First-principles data

Compound; Space group; Theory; Result
intermetallic Sc3MgGa2; P4/mmm; GAM; density of states within about 0.2 eV of the Fermi level 0.637 states/eV per atom
tantalum carbide (Ta2C); R-3m; r2SCAN; "density of states within about 0.2 eV of the Fermi level 0.583 states/eV per atom; mean Fermi velocity 3.847 10⁵ m/s"